Simulation summary

We ran rev-vdW-DF2 on the band of the Si-O stretch of O bonded to Hf and Si (mixed with the C-C stretch of CH3 bonded to C; one mode per cell) at the reacting site after the step O-H* + Hf(NEt2)4 → O-Hf(NEt2)3* + HNEt2 on α-cristobalite SiO2(101) surface with 4.9 single silanol groups per nm² (cell area 1.6 nm²) (remark: not checked against measurements; the product may have lower forms) and found that its integrated IR absorption intensity per cell, polarised along the surface normal is 3.3 km/mol.